Simulation summary

* MgAl2O4 spinel (space group Fd-3m), Y on Al's site: DFT-r2SCAN nearest-neighbor Y-O distance (charge state +1) 2.13 Å, Y off-site displacement, q = +1 0.02 Å, nearest-neighbor Y-O distance (charge state 0) 2.18 Å, Y off-site displacement, q = 0 0.00 Å